At the r²SCAN level, a neutral rhodium vacancy in Zn₄RhSc [F-43m, cubic] (periodic cell with 24 atoms) (remark: doubtful) shows a net spin magnetization integrated over the cell of 1 μ_B.
According to LDA, Ba2SeH2 [P-3m1] has an effective mass of electrons of 0.61 m₀.
At the r²SCAN+SOC level, LaRh2B2N [I4/mmm] shows a DOS near E_F (about ±0.4 eV) of 0.166 states/eV per atom.
At the HSE06 level, a neutral magnesium vacancy (site 2 of 3) in Zn₂CdMg₃S₆ [Cm, monoclinic] (periodic cell with 36 atoms) shows a calculated maximum gap around the Fermi energy of 2.686 eV, a calculated energy gap between occupied and unoccupied states of 0.067 eV, a net spin magnetization integrated over the cell of 2 μ_B and a highest spin magnetic moment among all atomic sites of 0.363 μ_B.